Calculated properties

Compound	Method	Shortest film–substrate distance [Å]	Dipole-induced potential shift at the interface [eV]
FeRh (110)/Xe (110) stack	r2SCAN+rVV10	3.27	0.806